Calculations on Cl on Se's site next to Cl on Se's site in 2H-WSe2 (P63/mmc) (2H polytype, at the measured lattice, charge -1, C2v but nearly D3h symmetry) with RPBE yield an average Cl–W distance over 3 neighbors for the second of the defect's two Cl atoms of 2.563 Å and a ⟨d(Cl–W)⟩ over 3 W neighbors of one of the defect's two Cl atoms of 2.562 Å.